CaMgSi2O6 with an amorphous structure, reaction Si-O + H2O → Si-OH + H-O of one molecule with one Si-O bond, for a representative 1.68 Å bond between the Si under attack (bound to 4 O) and the leaving-group O (bound to 2 Si and 1 Ca, at 89° and 124° to the bond); r2SCAN+rVV10 (remark: this method missed its lab check on reaction energies; a learned potential made the glass; other bonds change too; the search is unsure in glasses with a metal; includes a lasting rearrangement of the glass); change in Gibbs free energy on reaction at 1 bar per gaseous species and 25 °C 0.92 eV; change in Gibbs free energy on reaction at 1 bar per gaseous species and 400 °C 1.55 eV; change in Gibbs free energy on reaction at 1 bar per gaseous species and 900 °C 2.36 eV
porous organosilicate glass (SiCOH) with a CH3:Si ratio of 2:3 (Si27C18O45H54 model), reaction Si-CH3 + HF → Si-F + CH4 of one molecule with one Si-CH3 bond, scission of one 1.84 Å bond chosen for its low-energy product, with 3 O and 1 C around the attacked silicon and 3 H and 1 Si around the leaving carbon, whose other bonds lie 109°, 111° and 113° from it; r2SCAN+rVV10 (remark: this method missed its lab check on reaction energies; the glass is a bond-switching model); G(products) − G(reactants) at 25 °C with the by-product in the gas phase and each gas at 1 bar -1.66 eV; G(products) − G(reactants) at 400 °C with the by-product in the gas phase and each gas at 1 bar -1.61 eV; G(products) − G(reactants) at 900 °C with the by-product in the gas phase and each gas at 1 bar -1.50 eV
amorphous SiOCN with 11% H (modelled as Si40O40N18C10H14), reaction Si-N + H2O → Si-OH + H-N of one molecule with one Si-N bond, at one 1.76 Å bond picked as typical, with the attacked Si bonded to 2 O and 2 N, and the leaving N to 3 Si at angles of 119° and 124° to the bond; r2SCAN+rVV10 (remark: this method missed its lab check on reaction energies; the glass is a bond-switching model; includes a lasting rearrangement of the glass); change in Gibbs free energy on reaction at 1 bar per gaseous species and 25 °C 0.90 eV; change in Gibbs free energy on reaction at 1 bar per gaseous species and 400 °C 1.55 eV; change in Gibbs free energy on reaction at 1 bar per gaseous species and 900 °C 2.38 eV
amorphous silicon oxycarbide with 9% C and no H (modelled as Si42C10O64), reaction Si-C + H2O → Si-OH + H-C of one molecule with one Si-C bond, at one 1.87 Å bond picked as typical, with the attacked Si bonded to 2 O and 2 C, and the leaving C to 4 Si at angles of 101°, 105° and 127° to the bond; r2SCAN+rVV10 (remark: this method missed its lab check on reaction energies; the glass is a bond-switching model); change in Gibbs free energy on reaction at 1 bar per gaseous species and 25 °C 1.92 eV; change in Gibbs free energy on reaction at 1 bar per gaseous species and 400 °C 2.58 eV; change in Gibbs free energy on reaction at 1 bar per gaseous species and 900 °C 3.43 eV
hydrogenated amorphous silicon carbonitride (SiCN:H) with 39% H (modelled as Si36N22C28H54), reaction Si-C + NH3 → Si-NH2 + H-C of one molecule with one Si-C bond, at one 1.9 Å bond picked as typical, with the attacked Si bonded to 1 N and 3 C, and the leaving C to 1 H and 3 Si at angles of 104°, 110° and 121° to the bond; r2SCAN+rVV10 (remark: this method missed its lab check on reaction energies; the glass is a bond-switching model); change in Gibbs free energy on reaction at 1 bar per gaseous species and 25 °C 2.24 eV; change in Gibbs free energy on reaction at 1 bar per gaseous species and 400 °C 2.85 eV; change in Gibbs free energy on reaction at 1 bar per gaseous species and 900 °C 3.60 eV
hydrogenated amorphous silicon-carbon alloy (a-SiC:H) with 42 at.% H (model composition Si40C44H60), reaction Si-Si + NH3 → Si-NH2 + H-Si of one molecule with one Si-Si bond, at one 2.39 Å bond picked for a low product, with the attacked Si bonded to 1 H, 2 C and 1 Si, and the leaving Si to 2 C and 2 Si at angles of 95°, 115° and 130° to the bond; r2SCAN+rVV10 (remark: this method missed its lab check on reaction energies; the glass is a bond-switching model); change in Gibbs free energy on reaction at 1 bar per gaseous species and 25 °C 0.08 eV; change in Gibbs free energy on reaction at 1 bar per gaseous species and 400 °C 0.68 eV; change in Gibbs free energy on reaction at 1 bar per gaseous species and 900 °C 1.42 eV
Si28B6P4O75 model of BPSG with three B and two P for every 14 Si, reaction B-O + HF → B-F + H-O of one molecule with one B-O bond, at one 1.36 Å bond between the attacked B (bonded to 3 O) and the leaving O (bonded to 1 B and 1 Si, bond angle 139°), selected for its low transition state; r2SCAN+rVV10 (remark: this method missed its lab check on reaction energies; the glass is a bond-switching model; the attacked bond doesn't fully break); change in Gibbs free energy on reaction at 1 bar per gaseous species and 25 °C 0.18 eV; change in Gibbs free energy on reaction at 1 bar per gaseous species and 400 °C 0.75 eV; change in Gibbs free energy on reaction at 1 bar per gaseous species and 900 °C 1.47 eV
SiO2 glass of ordinary density modelled by the bond-switching method, reaction Si-O + NH3 → Si-NH2 + H-O of one molecule with one Si-O bond, attack at the Si of one SiO4 unit, 1.61 Å bond taken as typical, leaving O shared by 2 Si with a bridging angle of 132°; r2SCAN+rVV10 (remark: this method missed its lab check on reaction energies; the glass is a bond-switching model; the attacked bond doesn't fully break); change in Gibbs free energy on reaction at 1 bar per gaseous species and 25 °C 1.87 eV; change in Gibbs free energy on reaction at 1 bar per gaseous species and 400 °C 2.45 eV; change in Gibbs free energy on reaction at 1 bar per gaseous species and 900 °C 3.17 eV